hexagonal-diamond germanium (P6<sub>3</sub>/mmc), -1.2% equibiaxial strain in (11-20) by AM05 -> lowest optical phonon at the zone centre (negative if imaginary) 48.51 cm⁻¹
rock-salt InAs (Fm-3m) by HSE06 hybrid DFT -> density of states within about 0.4 eV of the Fermi level 0.404 states/eV per atom, highest zone-centre vibration of the computed cell 180.0 cm⁻¹
AlSc<sub>2</sub>N<sub>3</sub> (I4/mmm), +2.25% uniaxial strain parallel to [001] by HSE06 hybrid DFT -> calculated smallest direct gap 1.526 eV, energy relative to the unstrained cell 4.946 meV/atom, uniaxial stress, positive in tension 6.602 GPa
Rh<sub>2</sub>MgBaN<sub>2</sub> (P4/mmm) by SG4 -> density of states within about 0.2 eV of the Fermi level 0.401 states/eV per atom
AlIn<sub>3</sub>N<sub>2</sub>As<sub>2</sub> (C2) by DFT (PBEsol) -> formation energy -0.20 eV per atom
Ta<sub>6</sub>C<sub>5</sub> (C2/m), -2% equibiaxial strain in (001) by BEEF-vdW -> volume 11.8 Å³ per atom
Ga<sub>5</sub>Co<sub>2</sub>La (Immm) by r2SCAN meta-GGA -> density of states within about 0.4 eV of the Fermi level 0.530 states/eV per atom
Ni<sub>5</sub>ZrAs (P4/mmm), in the unit cell of ZrPd<sub>5</sub>As by OFR2 -> density of states within about 0.2 eV of the Fermi level 0.600 states/eV per atom
RhMn<sub>5</sub> (P-62m) by HSE06 hybrid DFT -> calculated band gap 0.00 eV
NbTiS4 (P-1) by vdW-DF2 -> volume 21.4 Å³ per atom
RhSrKH<sub>6</sub> (F-43m), +3% equibiaxial strain in (110) by r2SCAN+D3(BJ)-ATM -> volume 13.1 Å³ per atom
Ba2Ir2Zn (Immm) by WC (remark: doubtful: it includes the strain energy of another functional's geometry) -> formation energy -0.16 eV per atom
CdZnMgSeTe<sub>2</sub> (C2) by PET-OMat-S (machine-learned potential) -> volume 30.9 Å³ per atom
BiBa<sub>2</sub>KO<sub>5</sub> (Immm), -1% equibiaxial strain in (010) by r2SCAN meta-GGA -> lattice constant a 4.237 Å, lattice constant b 6.534 Å, lattice constant c 12.10 Å, density 5.976 g/cm³, mean distance to the nearest neighbour 2.330 Å, shortest distance from K to its first shell of neighbours 3.200 Å
Ti2TaMo3 (Cmm2) by HSE06 hybrid DFT -> density of states within about 0.2 eV of the Fermi level 0.960 states/eV per atom
AuNiMg<sub>2</sub> (Fm-3m) by HSE06 hybrid DFT -> bulk modulus 91 GPa
barium fluorotitanate (R-3m), +1.2% uniaxial strain parallel to [11-20] by DFT (PBEsol) -> static dielectric constant 13.3
TlMgRbF<sub>4</sub> (I4mm), -1.2% equibiaxial strain in (001) by r2SCAN+D4 -> calculated smallest direct gap 4.560 eV
TaVN2 (P321) by r2SCAN meta-GGA -> resistivity at 300 K 24.7 μΩ cm
PbCd<sub>3</sub>Se<sub>4</sub> (Pm-3m) by DFT-LDA (remark: doubtful: it includes the strain energy of another functional's geometry) -> energy of mixing from PbSe and CdSe in the Fm-3m structure 39.12 meV/atom
Ag<sub>2</sub>BC<sub>2</sub> (I4/mmm), in the unit cell of Mg<sub>2</sub>BC<sub>2</sub> by DFT (PBEsol) (remark: without LO-TO splitting) -> highest zone-center phonon frequency 1520 cm⁻¹
Mn<sub>2</sub>Zr (I4/mmm) by PET-OMat-S (machine-learned potential) -> volume 14.4 Å³ per atom
CuCo<sub>3</sub>NiTa (R3m) by MACE-MPA-0 (machine-learned potential) -> bulk modulus 234 GPa
Cd<sub>3</sub>Pd<sub>2</sub> (P-3m1) by HSE06 hybrid DFT -> density of states within about 0.2 eV of the Fermi level 0.287 states/eV per atom
KCsS (F-43m) by HSE06 hybrid DFT -> calculated smallest direct gap 3.414 eV
cubic boron nitride, ε<sub>biax</sub> = +1% in the (111) plane, all other strains zero by HSE06+BSE -> refractive index at 589 nm with excitons 2.258 [expt.: unstrained BN (cubic, F-43m): refractive index 2.12]
GaInO<sub>3</sub> (Cmc2<sub>1</sub>) by r2SCAN+D3(BJ) -> lattice constant a 3.259 Å, lattice constant b 14.71 Å, lattice constant c 5.140 Å, density 6.268 g/cm³, mean distance to the nearest neighbour 1.909 Å, shortest distance from Ga to its first shell of neighbours 1.806 Å
silver aluminum diselenide (P-4m2), +1.2% equibiaxial strain in (001) by DFT (PBEsol) -> energy relative to the unstrained cell 0.995 meV/atom, mean in-plane stress, positive in tension 0.682 GPa
In<sub>2</sub>RbKAs<sub>2</sub>O (Cm) by DFT (PBEsol) -> shear modulus (Hill average) 17.23 GPa, Young's modulus (Hill average) 42.79 GPa, highest zone-centre vibration of the computed cell 562.9 cm⁻¹, energy of mixing from Rb2In2As2O and K2In2As2O in the C2/m structure 1.249 meV/atom, Poisson's ratio (Hill average) 0.242, longitudinal speed of sound in a polycrystal 3.284 km/s
Cu<sub>4</sub>ScY<sub>3</sub> (P4/mmm) by r2SCAN meta-GGA -> formation energy -0.25 eV per atom
NbTaCa<sub>4</sub>N<sub>6</sub> (C2) by DFT (PBEsol) -> transverse speed of sound in a polycrystal 3.340 km/s, elastic Debye temperature 450.6 K
HfMnAu4 (P4/mmm) by HSE12s -> bulk modulus 137 GPa